DFT results

| Compound | Space group | Theory | Density of states within about 0.4 eV of the Fermi level [states/eV per atom] | Energy of mixing from TiNbN2 and TiNbC2 in the P4/mmm structure [meV/atom] |
|---|---|---|---|---|
| C3NNb2Ti2 | I4/mmm | PBEsol | 0.331 | -6.407 |